Computed values

DFT (PBEsol) predicts that the Fe-Co-Ni compound Fe₁₄CoNi (Cmmm, no. 65) (+2% (001) biaxial strain) has a largest Co–ligand distance in the first coordination shell of 2.473 Å and an out-of-plane strain ε_⊥ for the (001) orientation of -1.445 %.